Simulation summary

Formula  System  Theory  Remark  Result
non-crystalline SiO2 with 4.1 surface OH groups per square nanometer  reaction O-H* + TaCl5 → O-TaCl4* + HCl at a full inhibitor layer of (dimethylamino)trimethylsilane (bound by SiMe3(NMe2) + H* → SiC3H9* + C2H7N; 2.8 per nm²), less one molecule per cell,, surface cell area 1.45 nm²  rev-vdW-DF2//r2SCAN+rVV10  not checked against measurements; one patch of a glass that a learned potential made; the slab has a lower form  transition-state energy (relative to the separated reactants) 0.18 eV; activation barrier (from the adsorbed state) 0.80 eV; shift of the transition-state energy by the inhibitor (inhibited less uninhibited surface, each at its best site) 0.46 eV; reaction energy (from the separated reactants to the adsorbed products) -0.30 eV; reaction energy (from the separated reactants to the separated products) 0.04 eV
wurtzite-type CoO(0001) surface with a bridging OH coverage of 5.7 nm⁻² (model of the native oxide of Co)  reaction Hacac → acac* + H* (by O-H scission; Hacac = acetylacetone (enol)), surface cell area 1.40 nm²  rev-vdW-DF2//r2SCAN+rVV10  r2SCAN+rVV10 missed its lab check on barriers; a higher saddle may lie on the way; the saddle may be that of another motion; this method nearly closes the oxide's gap  transition-state energy (relative to the separated reactants) -1.18 eV; largest barrier from a minimum on the path itself 0.01 eV
H-free amorphous silicon oxycarbide with 9 at.% C (Si42C10O64 model)  reaction Si-O + NH3 → Si-NH2 + H-O of one molecule with one Si-O bond, search over bonds of this kind, lowest result  rev-vdW-DF2 on r2SCAN+rVV10 geometries  barely checked against measurements; the glass is a bond-switching model; probably about 0.2 eV too low, to judge by coupled cluster on molecules  transition-state energy (relative to the free gas and the empty glass) -0.25 eV
(111) surface of silicon with one H atop every top-layer Si atom  etch step (*Si)3SiBr + Br(g) → (*Si)2SiBr2 + *Si• (Br• breaking the Si-Si back bond), 1.15 nm² supercell  rev-vdW-DF2//r2SCAN+rVV10  r2SCAN+rVV10 missed its lab check on barriers; a barrierless path may exist; its electronic state is in doubt; semilocal DFT tends to lower or remove radicals' barriers; the etchant has already bound at the start; the saddle may be that of another motion; without the halogen atom's spin-orbit coupling  transition-state energy (relative to the separated reactants) -0.52 eV
a-Si3N4 with 4.3 NH2/nm² and 4.3 NH/nm²  reaction N-H* + HfCp(OMe)3 → N-Hf(C5H5)(OMe)2* + MeOH (HfCp(OMe)3 = (cyclopentadienyl)trimethoxohafnium) at a full inhibitor layer of acetic acid (bound by AcOH + NH2* → C2H3O2* + NH3; 4.3 per nm²), less one molecule per cell,, surface cell area 1.16 nm²  HSE06-D3(BJ)//r2SCAN+rVV10  not checked against measurements; its edge-sharing tetrahedra may be unusually reactive; one patch of a glass that a learned potential made; the slab has a lower form  transition-state energy (relative to the separated reactants) 0.03 eV; activation barrier (from the adsorbed state) 1.04 eV; shift of the transition-state energy by the inhibitor (inhibited less uninhibited surface, each at its best site) 0.67 eV; reaction energy (from the separated reactants to the adsorbed products) -0.08 eV; reaction energy (from the separated reactants to the separated products) -0.17 eV
bare TiN(100) surface  reaction [C6H6N]* + Ru(tmm)(CO)3 → [C6H6N]Ru(tmm)(CO)2* + CO (Ru(tmm)(CO)3 = tricarbonyl(trimethylenemethane)ruthenium) at a full inhibitor layer of aniline (bound by aniline → C6H6N* + ½ H2; 4.5 per nm²), surface cell area 1.78 nm²  rev-vdW-DF2//r2SCAN+rVV10  not checked against measurements; from a constrained structure, not a true saddle  transition-state energy (relative to the separated reactants) 5.57 eV
clean ruthenium (0001) surface  reaction HfCp2Cl2 → Hf(C5H5)2Cl* + Cl* (HfCp2Cl2 = dichlorobis(cyclopentadienyl)hafnium) at a full inhibitor layer of aniline (bound by aniline → C6H6N* + ½ H2; 1.9 per nm²), less one molecule per cell,, surface cell area 1.57 nm²  r2SCAN+rVV10  not checked against measurements; an unconfirmed saddle  transition-state energy (relative to the separated reactants) -1.67 eV; activation barrier (from the adsorbed state) 0.01 eV; shift of the transition-state energy by the inhibitor (inhibited less uninhibited surface, each at its best site) 0.58 eV
Cu2O(100) with 5.6 bridging OH/nm² (model of native copper oxide)  reaction [C4H9S]* + Ru(EtCp)2 → EtCp* + [C4H9S]Ru(EtCp) (Ru(EtCp)2 = bis(ethylcyclopentadienyl)ruthenium) at a full inhibitor layer of butanethiol (bound by BuSH + OH* → C4H9S* + H2O; 5.6 per nm²), surface cell area 1.43 nm²  rev-vdW-DF2//r2SCAN+rVV10  not checked against measurements; a surface atom is drawn up, over an unknown barrier; an inhibitor lifts off the surface, over an unknown barrier; from a constrained structure, not a true saddle  transition-state energy (relative to the separated reactants) 5.67 eV
amorphous SiOCN with 11% H (modelled as Si40O40N18C10H14)  reaction Si-O + NH3 → Si-NH2 + H-O of one molecule with one Si-O bond, at one 1.65 Å bond picked for a low transition state and for a low product, with the attacked Si bonded to 2 O and 2 N, and the leaving O to 2 Si at an angle of 134° to the bond  r2SCAN+rVV10  barely checked against measurements; the glass is a bond-switching model; probably about 0.2 eV too low, to judge by coupled cluster on molecules  transition-state energy (relative to the free gas and the empty glass) 0.25 eV; activation barrier (from the molecule's lowest state beside the bond) 0.91 eV
clean tungsten (110) surface  reaction [C4H7O]* + Hf(OtBu)4 → OtBu* + [C4H7O]Hf(OtBu)3* (Hf(OtBu)4 = tetrakis(tert-butoxo)hafnium) at a full inhibitor layer of butanal (bound by butanal → C4H7O* + ½ H2; 4.0 per nm²), less one molecule per cell,, surface cell area 1.48 nm²  rev-vdW-DF2//r2SCAN+rVV10  not checked against measurements; from a constrained structure, not a true saddle  transition-state energy (relative to the separated reactants) 2.36 eV; activation barrier (from the adsorbed state) 3.32 eV
non-crystalline HfO2 with 6.7 surface OH groups per square nanometer  reaction Hf(NMe2)4 → HfC8H24N4(H)* (in which the surface's O-H bond parts, with what it took from the surface in brackets; Hf(NMe2)4 = tetrakis(dimethylamido)hafnium) at a full inhibitor layer of 1,2,4-triazole (bound by triazole + OH* → C2H2N3* + H2O; 4.2 per nm²), surface cell area 1.19 nm²  ωB97M-V//r2SCAN+rVV10  not checked against measurements; one patch of a glass that a learned potential made  transition-state energy (relative to the separated reactants) -0.89 eV; activation barrier (from the adsorbed state) 0.57 eV; shift of the transition-state energy by the inhibitor (inhibited less uninhibited surface, each at its best site) 1.75 eV; reaction energy (from the separated reactants to the adsorbed products) -2.28 eV
non-crystalline Al2O3 with 7.2 surface OH groups per square nanometer  reaction O-H* + HfCl4 → O-HfCl3* + HCl at a full inhibitor layer of ethanol (bound by EtOH + OH* → C2H5O* + H2O; 5.4 per nm²), surface cell area 1.11 nm²  ωB97M-V//r2SCAN+rVV10  not checked against measurements; one patch of a glass that a learned potential made; the slab has a lower form  transition-state energy (relative to the separated reactants) -0.23 eV; activation barrier (from the adsorbed state) 0.95 eV; shift of the transition-state energy by the inhibitor (inhibited less uninhibited surface, each at its best site) 1.69 eV; reaction energy (from the separated reactants to the adsorbed products) -0.28 eV; reaction energy (from the separated reactants to the separated products) -0.25 eV
clean molybdenum (110) surface  reaction MoO2Cl2 → MoO2Cl* + Cl* at a full inhibitor layer of pyrrole (bound by pyrrole → C4H4N* + ½ H2; 4.6 per nm²), less one molecule per cell,, surface cell area 1.54 nm²  rev-vdW-DF2//r2SCAN+rVV10  not checked against measurements; from a constrained structure, not a true saddle; the inhibitors move aside, over an unknown barrier  transition-state energy (relative to the separated reactants) -1.89 eV; activation barrier (from the adsorbed state) 2.07 eV
bare Pt(111)  reaction Ru(chd)(CO)3 → RuC9H8O3* (in which its Ru-C bond parts; Ru(chd)(CO)3 = tricarbonyl(1,3-cyclohexadiene)ruthenium), 1.07 nm² cell  optB88-vdW//r2SCAN+rVV10  r2SCAN+rVV10 missed its lab check on barriers; its electronic state is in doubt; the saddle may be that of another motion  transition-state energy (relative to the separated reactants) -0.68 eV
hydroxylated m-ZrO2(-111) with 4.5 × 10¹⁴ bridging OH/cm²  reaction Mo(C6H6)2 → Mo(C6H6)* + C6H6, surface cell area 1.33 nm²  HSE06-D3(BJ)//r2SCAN+rVV10  r2SCAN+rVV10 missed its lab check on barriers; a lower path may exist; a structure isn't fully relaxed; from a constrained structure, not a true saddle  transition-state energy (relative to the separated reactants) 1.12 eV
clean copper (111) surface  reaction Ru(EtCp)2 → C14H17Ru* + H* (by C-H scission; Ru(EtCp)2 = bis(ethylcyclopentadienyl)ruthenium) at a full inhibitor layer of benzenethiol (bound by PhSH → C6H5S* + ½ H2; 5.4 per nm²), less one molecule per cell,, surface cell area 1.48 nm²  rev-vdW-DF2//r2SCAN+rVV10  not checked against measurements; an unconfirmed saddle; the inhibitors move aside, over an unknown barrier  transition-state energy (relative to the separated reactants) 2.46 eV; activation barrier (from the adsorbed state) 2.98 eV; shift of the transition-state energy by the inhibitor (inhibited less uninhibited surface, each at its best site) 2.12 eV
amorphous Si28B6P4O75 (BPSG, 3 B : 2 P : 14 Si)  reaction B-O + HCl → B-Cl + H-O of one molecule with one B-O bond, for one 1.37 Å B–O bond chosen for a low-energy transition state, attacked B bonded to 3 O, leaving O bonded to 1 B and 1 Si with a bond angle of 127°  r2SCAN on r2SCAN+rVV10 geometries  barely checked against measurements; the glass is a bond-switching model; probably about 0.2 eV too low, to judge by coupled cluster on molecules; the attacked bond doesn't fully break  transition-state energy (relative to the free gas and the empty glass) 0.98 eV; activation barrier (from the molecule's lowest state beside the bond) 0.95 eV
non-crystalline sp² BN  reaction B-N + H2 → B-H + H-N of one molecule with one B-N bond, single reaction site picked for a low TS: breaking bond 1.48 Å, first shell of attacked B 3 N, first shell of leaving N 3 B, angles to the bond at leaving atom 102° and 143°  rev-vdW-DF2 on r2SCAN+rVV10 geometries  barely checked against measurements; the glass is a bond-switching model; probably about 0.2 eV too low, to judge by coupled cluster on molecules; the highest of 3 saddles; the H passes by way of another atom  transition-state energy (relative to the free gas and the empty glass) 0.18 eV; activation barrier (from the molecule's lowest state beside the bond) 0.37 eV
amorphous MoO3, OH coverage 4.1 nm⁻² (native MoOx model)  reaction O-H* + HfCp(OMe)3 → O-Hf(OMe)3* + CpH (HfCp(OMe)3 = (cyclopentadienyl)trimethoxohafnium), surface cell area 1.46 nm²  HSE06-D3(BJ)//r2SCAN+rVV10  r2SCAN+rVV10 missed its lab check on barriers; one patch of a glass that a learned potential made  transition-state energy (relative to the separated reactants) -0.46 eV
non-crystalline Ta2O5 with 4.7 surface OH groups per square nanometer  reaction Ru(acac)2(CO)2 → Ru(acac)(CO)2* + acac* (Ru(acac)2(CO)2 = bis(acetylacetonato)dicarbonylruthenium), surface cell area 1.27 nm²  HSE06-D3(BJ)//r2SCAN+rVV10  r2SCAN+rVV10 missed its lab check on barriers; from a constrained structure, not a true saddle; one patch of a glass that a learned potential made; the slab has a lower form  transition-state energy (relative to the separated reactants) -0.12 eV
a-SiOₓ (x = 1.75, Si40O70 model)  reaction Si-O + NH3 → Si-NH2 + H-O of one molecule with one Si-O bond, one site picked for a low-lying product, d(Si–O) = 1.63 Å, ∠Si–O–Si = 139°, attacked Si bound to 4 O, leaving O to 2 Si  rev-vdW-DF2 on r2SCAN+rVV10 geometries  barely checked against measurements; the glass is a bond-switching model; probably about 0.2 eV too low, to judge by coupled cluster on molecules  transition-state energy (relative to the free gas and the empty glass) 0.59 eV; activation barrier (from the molecule's lowest state beside the bond) 0.93 eV
a-SiN:H with 20 at.% H (Si44N62H26 model)  reaction Si-H + HBr → Si-Br + H2 of one molecule with one Si-H bond, one 1.48 Å bond chosen for a low-energy final state, first coordination shell 1 H + 3 N around the attacked Si and 1 Si around the leaving H  r2SCAN on r2SCAN+rVV10 geometries  barely checked against measurements; the glass is a bond-switching model; probably about 0.2 eV too low, to judge by coupled cluster on molecules  transition-state energy (relative to the free gas and the empty glass) 1.24 eV; activation barrier (from the molecule's lowest state beside the bond) 1.63 eV
slab of GaN(0001) passivated with OH on ¾ of its uppermost Ga atoms and H2O on the remaining ¼  etch step *Ga + *OH + HF(g) + H2O(g) → *Ga-F + H2O(g) + H2O(g) (HF turning OH into H2O, with H2O as the proton's relay), 1.05 nm² supercell  ωB97M-V//r2SCAN+rVV10  not checked against measurements; a barrierless path may exist; a lower path may exist; the polar slab has an unscreened field; the surface is metastable, as it has a lower form  transition-state energy (relative to the separated reactants) -0.65 eV; reverse barrier (from an intermediate) 0.53 eV